## RbBaBr3 (#59)
r2SCAN results
enthalpy of formation: -2.40 eV atom⁻¹

## NiZn2Al6 (#157), neutral vacant aluminum site (Va_Al) (4-fold site), supercell of 27 atoms
SG4 results
density of states within about 0.4 eV of the Fermi energy: 0.375 states/eV per atom

## WSn3S4Se4 (Cm), neutral S vacancy (site 2 of 3), 24-atom cell, from the pure elements
WC results
remark: doubtful: it includes the strain energy of another functional's geometry
energy of formation: 1.84 eV

## manganese mononitride (#225), selenium incorporated on the nitrogen sublattice (Se_N), 1 out of 16
PBEsol+DMFT results
remark: not the ground state
largest lasting magnetic moment of any d shell in the paramagnetic regime: 3.490 μB
maximum instantaneous local moment of a d shell: 3.707 μB